Calculated properties

Compound & Space group & Case & Theory & Remark & Smallest-magnitude principal value of the ¹⁷⁷Hf hyperfine tensor [MHz] & Principal component of A(¹⁷⁷Hf) with the second-largest magnitude [MHz] & Largest-magnitude principal value of the ¹⁷⁷Hf hyperfine tensor [MHz] \\
\hline
HfSiO₄ & I4₁/amd & copper substitutional on hafnium, charge -2, spin 1/2, about C2v symmetry, nucleus: Hf with 8 O at 2.01 to 2.30 Å, 3.57 Å from the atom with the most spin, mean of 2 alike & HSE06 & hardly checked against measurements for such a metal; the isotropic part lacks core polarization & -1.10 & -1.26 & -1.27 \\
AlN & - & beryllium-hafnium pair (Be_Al–Hf_Al), charge -1, spin 1/2, about C1 symmetry, nucleus: Hf with 5 N at 2.00 to 2.74 Å, part of the defect and with the most spin & HSE06 & hardly checked against measurements for such a metal; the orbital term is left out, and may be large; the isotropic part lacks core polarization & 65.0 & 77.2 & 129 \\
HfO2 & Pca21 & Al on Hf's site next to Al on Hf's site, charge -1, spin 1/2, about C1 symmetry, nucleus: Hf with 7 O at 2.03 to 2.30 Å, 2.2 Å from the atom with the most spin & HSE06 & this charge is never the stable one; the electron may be partly the host's own; the isotropic part lacks core polarization & -10.8 & -11.3 & -12.2 \\
HfZrO₄ & Pc & carbon-titanium pair (C_O–Ti_Hf), polar orthorhombic phase, Hf and Zr in alternate (001) planes, charge -1, spin 1/2, on the O site with 2 Hf and 1 Zr at a mean 2.11 Å, about C1 symmetry, nucleus: Hf with 6 O at 2.04 to 2.27 Å and 1 C at 2.25 Å, 2.25 Å from the atom with the most spin & HSE06 & hardly checked against measurements for such a metal; this charge is never the stable one; the isotropic part lacks core polarization & -4.50 & -6.60 & -7.31 \\
theta-Al₂O₃ & - & hafnium-vacancy pair (Hf_Al–V_Al), charge 0, spin 1, on the Al site with 4 O at a mean 1.77 Å and the Al site with 4 O at a mean 1.77 Å, about Cs symmetry, nucleus: Hf with 6 O at 1.83 to 2.28 Å, part of the defect, 3.36 Å from the atom with the most spin & HSE06 & the ground state is unsure; the isotropic part lacks core polarization & 0.04 & -0.05 & -0.09 \\